Simulation summary

| Formula | Space group | Method | Result |
|---|---|---|---|
| C12H14Cl4N2O2U | P-1 | r²SCAN+rVV10 | single-crystal elastic constant C44 9.8 GPa; single-crystal elastic constant C55 12.0 GPa; single-crystal elastic constant C66 9.3 GPa; single-crystal elastic constant C14 -7.2 GPa; single-crystal elastic constant C15 -9.6 GPa; single-crystal elastic constant C16 9.7 GPa |
| LaNiPdZn | R3m, rhombohedral | r2SCAN | single-crystal elastic constant C11 133 GPa; single-crystal elastic constant C12 66.1 GPa; single-crystal elastic constant C13 62.4 GPa; single-crystal elastic constant C33 122 GPa; single-crystal elastic constant C44 23.5 GPa; single-crystal elastic constant C14 2.7 GPa |
| C2H7O8P2Yb | P-1, triclinic | r²SCAN+rVV10 | single-crystal elastic constant C24 -4.2 GPa; single-crystal elastic constant C25 -2.8 GPa; single-crystal elastic constant C26 2.9 GPa; single-crystal elastic constant C34 8.7 GPa; single-crystal elastic constant C35 -4.5 GPa; single-crystal elastic constant C36 -6.5 GPa |
| Mn5Al | Cmmm | r2SCAN | single-crystal elastic constant C44 96.4 GPa; single-crystal elastic constant C55 14.6 GPa; single-crystal elastic constant C66 97.3 GPa |
| AgCuF4 | C2/c, monoclinic | r2SCAN | single-crystal elastic constant C46 -0.3 GPa |
| IrTaZn | P-62m, hexagonal | r2SCAN | single-crystal elastic constant C11 380 GPa; single-crystal elastic constant C12 197 GPa; single-crystal elastic constant C13 169 GPa; single-crystal elastic constant C33 298 GPa; single-crystal elastic constant C44 70.2 GPa |
| AlTe2Zr6 | P-62m, hexagonal | r2SCAN | single-crystal elastic constant C11 181 GPa; single-crystal elastic constant C12 100 GPa; single-crystal elastic constant C13 74.2 GPa; single-crystal elastic constant C33 166 GPa; single-crystal elastic constant C44 57.1 GPa |
| In3Sc5Y | P6_3/mcm, hexagonal | r2SCAN | single-crystal elastic constant C11 127 GPa; single-crystal elastic constant C12 58.8 GPa; single-crystal elastic constant C13 28.4 GPa; single-crystal elastic constant C33 122 GPa; single-crystal elastic constant C44 44.4 GPa |
| Zr2Ni3Rh3 | Pmmm | r2SCAN | single-crystal elastic constant C11 305 GPa; single-crystal elastic constant C12 139 GPa; single-crystal elastic constant C13 165 GPa; single-crystal elastic constant C22 293 GPa; single-crystal elastic constant C23 154 GPa; single-crystal elastic constant C33 306 GPa |
| InS4SnZn | Imma, orthorhombic | r2SCAN | single-crystal elastic constant C44 40.2 GPa; single-crystal elastic constant C55 30.8 GPa; single-crystal elastic constant C66 15.7 GPa |
| LaZn3Ga4 | P4/mmm | r2SCAN | single-crystal elastic constant C11 125 GPa; single-crystal elastic constant C12 46.1 GPa; single-crystal elastic constant C13 49.9 GPa; single-crystal elastic constant C33 152 GPa; single-crystal elastic constant C44 55.1 GPa; single-crystal elastic constant C66 37.4 GPa |
| NiScSi3 | Cmmm, orthorhombic | r2SCAN | single-crystal elastic constant C11 263 GPa; single-crystal elastic constant C12 91.9 GPa; single-crystal elastic constant C13 51.1 GPa; single-crystal elastic constant C22 332 GPa; single-crystal elastic constant C23 66.8 GPa; single-crystal elastic constant C33 228 GPa |